{"compound": "La3YO6", "space_group": "Pm", "system": "-0.5% (001) biaxial strain", "method": "DFT (PBEsol)", "strain-induced change in total energy [meV per atom]": 0.341, "average in-plane normal stress (+ tensile, − compressive) [GPa]": -0.588}
{"compound": "Hf3ZrO8", "space_group": "I-42m", "method": "HSE06@PBE", "calculated min. direct gap [eV]": 6.429}
{"compound": "GeSb2Te4", "system": "freestanding sheet, strained -2% along both in-plane axes", "method": "DFT (PBEsol)", "strain-induced change in total energy [meV per atom]": 6.631, "mean normal membrane stress (tension positive) [N/m]": -2.541}
{"compound": "MgCdZn2O4", "space_group": "Amm2", "system": "+2.4% (001) biaxial strain", "method": "DFT (PBE)", "m_e* [m0]": 0.18}
{"compound": "ScAgSe2", "space_group": "R3m", "method": "DFT (PBEsol)", "m_e* [m0]": 0.61}
{"compound": "Gd3B2O6F3", "space_group": "C2/c", "method": "PBE+U", "max. atomic spin moment m_s [μ_B]": 6.840}
{"compound": "AlIn3As4", "space_group": "P-43m", "method": "DFT (r2SCAN)", "remark": "doubtful: it includes the strain energy of another functional's geometry", "formation enthalpy [eV per atom]": -0.4}
{"compound": "NiCu5", "space_group": "C2/m", "method": "DFT (LDA)", "atomic volume [A^3/atom]": 11}
{"compound": "ScLuO3", "space_group": "P-3m1", "method": "DFT (PBE)", "m_e* [m0]": 1.18}
{"compound": "Gd2TiN3", "space_group": "Immm", "system": "-1% (100) biaxial strain", "method": "SevenNet-0 (machine-learned potential)", "strain-induced change in total energy [meV per atom]": 2.712, "average in-plane normal stress (+ tensile, − compressive) [GPa]": -3.300}
{"compound": "B2NSb", "space_group": "P-3m1", "method": "rVV10", "N(E) within ~0.2 eV of E_F [states/eV per atom]": 0.224}
{"compound": "Ti3VSi8", "space_group": "Amm2", "method": "DFT (r2SCAN)", "lattice parameter along the a axis [Å]": 7.112, "b [Å]": 3.497, "c [Å]": 13.36, "density [g/cm3]": 4.191, "average nearest-neighbour interatomic distance [Å]": 2.474}